crystal, symmetry, system, theory, remark, result
α-quartz silica, -, "N–P defect pair (N_O–P_Si), charge 0, C1 symmetry, local vibrational mode: the 3rd highest of 3, in a phonon gap", RPBE at r2SCAN's lattice, "its lab check passed, but had no case like this", harmonic vibrational wavenumber 957 1/cm
fourth intermediate in the aqueous cleavage of the Si-N bond of Si(NH2)3-NHSiH3 (a cluster model of silicon nitride) by two HF, -, "3 further explicit waters, etchant at 1 mol/L, its parts already together, associative path; at this point: adduct", ωB97M-V/SMD//B3LYP-D4, -, Wiberg bond order between the central Si and the leaving N 0.47; IAO charge on the central Si atom 1.81 e; IAO charge q(N) of the leaving atom -0.97 e
bare monoclinic HfO2(-111), -, "reaction Hf(SCH3)2* + CH3SH(g) → Hf(SCH3)3* + H* (on O) at a top Hf atom (originally bonded to 6 O), 1.31 nm² cell", r2SCAN+rVV10, not checked against measurements; a state may be metastable, ΔE of ligand uptake 0.21 eV
P-for-N substitution at the (10-10) 180° domain wall of wurtzite-structure GaN, -, "zigzag inversion domain boundary (IDB*), charge state q = 0, one defect per 99 Å² of wall", HSE06 on r2SCAN+rVV10 geometries, not checked against measurements, "domain-wall binding energy of the defect (positive = bound) 0.018 eV; defect energy offset between the two domains, magnitude 0.000 eV"
rock-salt titanium carbide, "Fm-3m, #225", vanadium on the Ti site, RPBE, not checked against measurements, isotropic elastic dipole (positive for lattice expansion) -4.3 eV
"MFM capacitor at V = 0 (film: Pca21 HfO2 (001), both electrodes: Pd (111))", -, "single-domain film of 8 cation layers, sharp interfaces, fcc Pd electrodes strained to the film lattice, P relative to cubic fluorite", LDA on r2SCAN+rVV10 geometries, the same calculation in r2SCAN+rVV10 missed its lab check; the electrode is strained by up to 5.3%; an electrode reconstructed; includes any change in the interface's bonding, electron barrier change ΔΦn upon polarization switching (away from the electrode minus toward it) -0.37 eV
amorphous indium gallium zinc oxide with an atomic ratio of In:Ga:Zn = 1:4:1, -, "Zn atom (bonded to 4 O; 3.35 Å from the defect) at interstitial H (charge -1; as a hydroxyl; nearest metals Ga at 2.4 Å, In at 2.4 Å, Ga at 2.6 Å, Ga at 2.7 Å and Ga at 3.3 Å)", LAK on r2SCAN geometries, "such values missed their lab check; a learned potential made the glass; metals trap two of the electrons, and in HSE06 such forms are almost never as stable as charge +1; includes a lasting rearrangement of the glass", zinc-67 quadrupolar coupling C_Q 15.7 MHz
Al (aluminum), "Fm-3m, #225", "(111)[11-2] shear at a constant hydrostatic pressure of 8 GPa, other stress components relaxed, stress and strain relative to the hydrostatic state", r²SCAN, -, shear stress (true) at 1.4% applied shear strain 0.78 GPa; shear stress (true) at 3.5% applied shear strain 1.88 GPa; shear stress (true) at 7% applied shear strain 3.45 GPa; shear stress (true) at 10.5% applied shear strain 4.43 GPa; shear stress (true) at 14% applied shear strain 4.97 GPa
monoclinic gallium oxide, -, "Sn–vacancy defect pair (Sn_Ga–V_Ga), charge -2, on the Ga site with 4 O at 1.84 to 1.87 Å, atom: Sn with 6 O at 2.01 to 2.06 Å, part of the defect", HSE06 ΔSCF on r2SCAN geometries, "such values missed their lab check, which had only other elements", ΔEB(Sn 3d) relative to Sn_Ga (q = +1) -1.72 eV
amorphous InGaZnO4, -, "O atom (bonded to 2 In, 1 Ga and 1 Zn; 3.55 Å from the defect) at interstitial H (charge -1; as H on metal; nearest metals Ga at 1.6 Å, Zn at 1.8 Å, Ga at 2.9 Å, In at 3.0 Å and Ga at 3.2 Å)", HSE06 on r2SCAN geometries, such values missed their lab check; a learned potential made the glass; usually not the lowest form at this charge, ¹⁷O NMR quadrupolar coupling parameter C_Q -4.36 MHz
hydrogen transfer from adsorbed CH3NCH2 to the Si-terminated HfSi(210) surface (b < c < a setting) to form adsorbed CH3NCH, -, -, harmonic transition-state theory on RPBE//rev-vdW-DF2, -, "lg(k_fwd/s⁻¹) at 200 °C 7.5; lg(k_fwd/s⁻¹) at 300 °C 8.6; lg(k_fwd/s⁻¹) at 400 °C 9.3; log10(k_rev/s⁻¹) at 300 °C, per site at unit coverages 8.9; log10 of the fraction of gas-phase collisions with the surface that lead to reaction at 300 °C -4.3"
the aqueous cleavage of the Ge-Si bond of Ge(SiH3)(OH)2-SiH3 (a cluster model of SiGe) by HF2⁻, -, "no further explicit waters, etchant at 1 mol/L, associative path", ωB97M-V/SMD//B3LYP-D4, "this method missed its lab check; with so few waters the separated reactants lie too high, so the etchant seems too reactive", ΔG of the product complex vs. separated reactants (25 °C) -45.4 kJ/mol
amorphous indium-zinc oxide (1:3 In:Zn), -, "O atom (bonded to 4 Zn; 3.18 Å from the defect) at an O vacancy holding one H (charge -1; as H on metal; the missing O was bonded to 1 In and 3 Zn; nearest metals Zn at 1.5 Å, Zn at 1.7 Å, Zn at 1.8 Å, Zn at 2.6 Å and Zn at 2.9 Å)", LAK on r2SCAN geometries, "such values missed their lab check; a learned potential made the glass; metals trap two of the electrons, and in HSE06 such forms are almost never as stable as charge +1", ¹⁷O NMR quadrupolar coupling parameter C_Q 2.09 MHz
MoC, P-6m2, slip by 1/3[2-1-10] on (01-11), LDA on r2SCAN geometries, not checked against measurements, unstable SFE with both in-plane and out-of-plane relaxation 2508 mJ/m²
elementary step cyclo[C(CH2CH3)CCHCHCH]* → cyclo[C(CHCH3)CCHCHCH]* + H* on the Ru(10-15) surface, -, -, RPBE//rev-vdW-DF2, -, barrier height from the adsorbed reactant to the transition state 0.52 eV
bare wz-ZnO(10-10), -, "ligand transfer O* + CCl4 → O-CCl3* + Cl*, which hands Cl to a top Zn atom (originally bonded to 3 O), 1.34 nm² slab cell", r2SCAN+rVV10, not checked against measurements, intrinsic barrier from the adsorbed state 0.80 eV; TS energy relative to separated reactants -0.02 eV; highest overall barrier between any state and a later state on the energy profile 0.80 eV
H-covered Ge(001)-2×1, -, "neutral C atom on Ge's site, in-plane supercell area 1.28 nm²", RPBE//r2SCAN+rVV10, r2SCAN+rVV10 missed its lab check, "segregation energy to the first (top) atomic layer from the 9th (negative = energetically favored) -1.28 eV; E(layer 2) − E(layer 9) -0.41 eV; segregation energy from layer 9 to layer 3 (between dimer rows), negative if favorable 0.39 eV; E(layer 3, under a dimer row) − E(layer 9) -0.49 eV; E_seg(9→4), inter-row site, negative = favourable 0.29 eV; ΔE_seg (L9 → L4, sub-dimer-row site), <0 favourable -0.33 eV"
"otherwise H-covered silicon(001)-2×1, strained by +3.0% in-plane", -, "reaction Cl* + H* → HCl(g) (recombinative desorption) at neighbouring atoms of two dimers in one row (Si-Cl and Si-H), in-plane supercell area 2.51 nm²", transition-state theory on RPBE//r2SCAN+rVV10, r2SCAN+rVV10 missed its lab check on barriers; the products lie above the transition state, log10 of the rate constant in s⁻¹ at 400 °C -5.9; log10 of the rate constant in s⁻¹ at 600 °C -1.4; log10 of the rate constant in s⁻¹ at 800 °C 1.5; log10 of the rate constant in s⁻¹ at 1000 °C 3.5
HfF4 (amorphous), -, "reaction Hf* + 4 F* + pyridine(g) → Hf vacancy + HfF4(py)(g) (py = pyridine) at a top Hf atom (originally bonded to 6 F), 1.39 nm² slab cell", HSE06-D3(BJ)//r2SCAN+rVV10, not checked against measurements; one site of one small amorphous model, total reaction energy per atom removed 1.60 eV
gas-phase dissociation MoO2Cl(OiPr) → MoO2Cl + OiPr, -, -, ωB97M-V//ωB97X-D3(BJ), not checked against measurements, BDE at 0 K 4.20 eV
Pt, Fm-3m, "interstitial F, most stable site, F next to 4 Pt, F taken from F2 gas", r²SCAN, "not checked against measurements; run without spin, though r2SCAN would give the crystal moments", solution energy E_sol excluding zero-point energy 2.29 eV; dissolution energy including zero-point vibrational energy 2.32 eV
"13-cation-layer α-Al2O3(10-10) slab (corundum, R-3c) in vacuum", -, "4.8 x 4.8 x 13.0 Å reference cell for hkl, uncovered surfaces", r2SCAN on r2SCAN+rVV10 geometries, not checked against measurements, "surface energy γ (mean of both faces) 2.40 J m⁻²; energy relative to the bulk α (corundum, R-3c) phase 354.5 meV per cation; absolute vacuum-level difference between the two surfaces 0.00 eV"
a-Si3N4 with an areal density of 4.3 per nm² for NH2 and 4.3 per nm² for NH, -, "reaction N-H* + MoO2Cl2 → N-MoO2Cl* + HCl at a full inhibitor layer of pinacolborane (bound by HBpin + H* → BC6H12O2* + H2; 1.7 per nm²), less one molecule per cell,, in-plane cell area 1.16 nm²", r2SCAN+rVV10, one patch of a glass that a learned potential made; the slab has a lower form, reacting Mo-N distance at the transition state 1.97 Å; reacting N-H distance at the transition state 1.51 Å; reacting Mo-Cl distance at the transition state 3.46 Å; reacting H-Cl distance at the transition state 1.43 Å
single-atom Ca on a free-standing graphene monolayer with a 4-atom vacancy (central C + 3 first neighbours), -, -, rev-vdW-DF2 on r2SCAN+rVV10 geometries, not checked against measurements; leaving the opening costs more, through-plane migration barrier across the sheet from the landing site 0.82 eV
YNiSi (yttrium nickel silicide), "Pnma, #62", "DFT-r2SCAN optimised structure, b0 < a0 < c0", r2SCAN + Boltzmann transport with a constant mean free path, this method missed its lab check; so anisotropic that a polycrystal's value can lie far from the mean, single-band carrier concentration at 295 K from the absolute value of the mean RH 2.96 ×10²² cm⁻³; Hall mobility per nm of mean free path at 295 K 1.33 cm²/Vs
"polar orthorhombic (Pca21) HfO2 with La on 3.12% of the cation sites, Gd on 3.12% of the cation sites and compensating vacancies on 1.56% of the O sites", -, "stress-free, one quasi-random Hf30LaGdO63 cell, single domain, axis 1 the long one and 3 along the polarization as counted from fluorite", PBEsol, not checked against measurements, elastic constant C11 367 GPa; elastic constant C22 365 GPa; elastic constant C33 364 GPa; elastic constant C23 121 GPa; elastic constant C13 113 GPa; elastic constant C12 143 GPa
Y-Ag-Pb compound YAgPb, "P-62m, #189", r2SCAN-relaxed structure, PBEsol + Boltzmann transport with a constant mean free path, not checked against measurements, "Δρ⊥/ρ0 (orbital, averaged over three axes, Bλ = 100 T·nm) 2.7 %; Δρ⊥/ρ0 (orbital, averaged over three axes, Bλ = 1000 T·nm) 92 %; relative resistivity change from orbital motion in a longitudinal magnetic field, averaged over three axes at Bℓ = 100 T nm 0.80 %; relative resistivity change from orbital motion in a longitudinal magnetic field, averaged over three axes at Bℓ = 1000 T nm 16 %"
amorphous In-Ga-Zn oxide (In:Ga:Zn = 5:1:6), -, "Ga atom (neighbours O at 1.81, 1.85, 1.93, 1.95 and 2.09 Å; nearest metal In at 3.02 Å), defect-free, quenched sample 4", HSE06 ΔSCF on r2SCAN geometries, not checked against measurements; a learned potential made the glass, Ga 2p core-level shift (CLS) from the mean Ga binding energy in the pristine film -0.21 eV
wurtzite aluminum nitride, -, "Si on the N site, charge +1, spin 1, about Cs symmetry, nucleus: Al with 4 N at 1.86 to 2.27 Å and 1 Si at 2.41 Å, 2.41 Å from the atom with the most spin", r2SCAN on HSE06 geometries, -, e²qQ/h of ²⁷Al 14.2 MHz; net unpaired spin inside the atomic Voronoi polyhedron 0.105 electrons
the reaction Al(CH3CH(CH2)CH3)Cl2* → Al(CH3CH(CH2)CH3)Cl* + Cl* on Al-terminated Al3Ti(110), -, -, optB88-vdW//rev-vdW-DF2, the same calculation in rev-vdW-DF2 missed its lab check; the top lies below the separated reactants or products, barrier height from the adsorbed reactant to the transition state 0.22 eV; ETS − E(gas-phase reactant) -1.72 eV
clean (110) facet of Mo, -, "MoO2Br2 adsorbed on a full inhibitor layer of aniline (bound by aniline → C6H6N* + ½ H2; 2.6 per nm²), less one molecule per cell,, surface cell area 1.54 nm², p = 10 Pa", transition-state theory on r2SCAN+rVV10, not checked against measurements; with estimated vibrations, "log10(θ) at adsorption-desorption equilibrium for the intact molecule, 400 °C, reactions ignored 0.0"
CH3N(CH2)CH2CH(CH3)O on Ni(111), -, -, rev-vdW-DF2, -, "shortest C-Ni distance (adsorbate C, surface Ni) 1.97 Å; shortest N-Ni distance (adsorbate N, surface Ni) 2.02 Å; shortest O-Ni distance (adsorbate O, surface Ni) 1.95 Å; longest C–N bond in the adsorbed species 1.49 Å; longest C-C bond length in the adsorbate 1.53 Å; carbon–oxygen bond length in the adsorbate 1.44 Å"